Compound, Space group, Case, Theory, Electron affinity [eV]
rhombohedral YAlCO (112̄0) surface, R3̄m, 8.6 Å thick film, HSEsol, 2.16